First-principles data

According to PBEsol, CaPdAlSi2 (I-4m2) (+2.4% (100) biaxial strain) has a volume of 17.7 Å3/atom.
At the HSE06 level, CaAg3Al2 (Cmmm) shows a frequency of the lowest Γ-point optical mode (negative values denote imaginary frequencies) of 64.95 cm^-1.
At the r²SCAN level, ordered Mg0.5Zn0.5InF3 (Fm-3m) shows a calculated smallest valence-to-conduction band gap at the same k-point of 3.025 eV.
According to HSE06, Sr3Al2Se6 (I4/mmm) (remark: doubtful: it includes the strain energy of another functional's geometry) has a formation energy per atom of -1.54 eV per atom.
According to HSE06, SrCa2SSe2 (Immm) (-1.2% (001) biaxial strain) has a calculated Eg of 2.94 eV.
According to HSE06, Hf10PbSi (C2/m) has a volume of 21.7 Å3/atom.
At the SevenNet-l3i5 (machine-learned potential) level, Ga2Al3P3N2 (R3m) shows a frequency of the lowest Γ-point optical mode (negative values denote imaginary frequencies) of 65.54 cm^-1.
At the r²SCAN+SOC level, ordered Hg0.75Cd0.25S0.25Se0.75 (R3m) shows a mean density of states in a window of roughly ±0.2 eV centred on EF of 0.413 states/eV per atom.
According to HSE06, ReFePd (P3m1) (same cell size and shape as ReFeNi) has a calculated Eg of 0.00 eV.
According to HSE06, AgBiO2 (C2/m) has a mass density of 7.586 g cm⁻³, an average distance from each atom to its closest neighbor of 2.074 Å, a lattice parameter a of 12.57 Å, a length of lattice vector b of 3.533 Å, a unit cell dimension c of 6.936 Å and a conventional unit cell angle β of 97.63 deg.
According to SCAN0, CsAlBiH (P3m1) has a calculated smallest valence-to-conduction band gap at the same k-point of 1.979 eV.
According to r²SCAN, TiPd2 (I4/mmm) has a volume of 15.2 Å3/atom.
At the PBEsol level, CuCdAlS3 (Cm) shows a K0 of 78 GPa.
At the LDA level, ordered Zr0.5Hf0.5Ir3 (P4/mmm) (remark: doubtful: it includes the strain energy of another functional's geometry) shows a formation energy per atom of -0.75 eV per atom.
At the HSE06 level, BaRh2Zn (R-3m) shows a mean density of states in a window of roughly ±0.2 eV centred on EF of 0.321 states/eV per atom and a mean magnitude of the group velocity on the Fermi surface of 5.034 10⁵ m/s.
According to HSE06, Cu2ZrP2 (P-3m1) (+3% uniaxial strain along [0001]) has a mean density of states in a window of roughly ±0.2 eV centred on EF of 0.099 states/eV per atom, a strain energy of 8.162 meV per atom and a uniaxial stress (+ tensile, − compressive) of 5.550 GPa.